Computed values

We ran hybrid DFT (HSE06) on the dibarium silicide(001) surface in Pnma (film 19.9 angstroms in thickness) and found that its ionization potential is 2.04 eV.
When Zr3Mn3Ir3Si2Ge in Imm2 is calculated with hybrid DFT (HSE06), the hole mass (harmonic mean over directions) is 0.326 m_e and the energy of mixing from ZrMnIrGe and ZrMnIrSi in the F-43m structure is -0.029 meV/atom.
When the point defect Y_{Pb} in lead dioxide in Pnma (1 of 8 replaced) is calculated with DFT (PBEsol), the substitution energy is -5.31 eV.
We ran DFT (r2SCAN) on the (100) surface of Au3Ag7 in C2/m (7.9 Å film) and found that its work function is 4.28 eV.
We ran DFT (r2SCAN) on the point defect V_{Ga} (q = 0) in gallium tantalate in Pnc2 (24-site supercell) and found that its net spin moment of the cell is 3 μB and its largest spin moment on one atom is 0.699 μB.
We ran PBEsol+SOC on the PuOs2Si2(100) surface in I4/mmm (film 6.1 angstroms in thickness) and found that its theoretical band gap is 0.00 eV.
We ran PET-MAD-S 1.6 (machine-learned potential) on the Sc3Pd2(100) surface in P4/mbm (film 3.6 angstroms in thickness) and found that its surface energy is 1.51 J/m2.
We ran DFT-LDA on the ordered In0.75Al0.25Sb(100) surface in C2/m (film 14.0 angstroms in thickness) (remark: doubtful: it includes the strain energy of another functional's geometry) and found that its surface energy is 0.52 J/m2.
When the CuZn8(110) surface in I4/mmm (film 11.4 angstroms in thickness) is calculated with hybrid DFT (HSE06), the theoretical band gap is 0.00 eV.
We ran hybrid DFT (HSE06) on the point defect Ni_{Cd} in Ag2CdSiS4 in Pmn21 (1 of 4 replaced) and found that its lattice constant a is 7.682 Å, its lattice constant b is 7.031 Å, its lattice constant c is 6.542 Å, its mean distance from the doped site to its 4 nearest neighbours is 2.356 Å and its change in volume per atom is -1.924 %.
We ran DFT (PBEsol) on a neutral Tl vacancy in TlBi2Cl7 in P-1 (40-atom cell) and found that its mean outward shift of the defect site's first shell of neighbours is 0.023 Å and its largest shift of a host atom is 1.135 Å.
When the point defect Pt_{Ga} (q = 0) (site 1 of 3) in Y2RuPt3Ga4 in P-4m2 (30-site supercell) is calculated with DFT (PBEsol), the mean outward shift of the defect site's first shell of neighbours is 0.127 Å and the largest shift of a host atom is 0.157 Å.